First-principles data

TiTaNb2Co8 in P-4m2, neutral Ta on the Nb site (Ta_{Nb}), 24-site supercell
functional: GGA-PBEsol
electronic density of states near the Fermi level (within about 0.4 eV): 1.436 states/eV per atom
spin polarization near the Fermi level: -8.42 %
net magnetic moment of the simulation cell (spin only): 4.578 μ_B
maximum site-projected spin moment: 0.325 μ_B

CdHg2Te3 in P3m1, Ga substituting for Hg (site 3 of 4), 1 in 12
functional: LDA
remark: doubtful: it includes the strain energy of another functional's geometry
ΔE_sub: 0.17 eV

R-phase BiFeO3, substitutional Zn impurity at the Bi site (Zn_{Bi}), 1 of 6 replaced
functional: HSE
remark: doubtful: it includes the strain energy of another functional's geometry
ΔE_sub: 1.51 eV

NiAs-type NbS(10-10) surface, 16.9 Å thick film
functional: PET-OMat-S (machine-learned potential)
γ_surf: 0.78 J m⁻²